{"compound": "monoclinic Fr6H2BrCl3", "space_group": "Cm, No. 8", "method": "hybrid DFT (HSE06)", "mixing energy relative to Fr3HCl2 and Fr3HBr2 in the P-3m1 structure [meV/atom]": 1.304}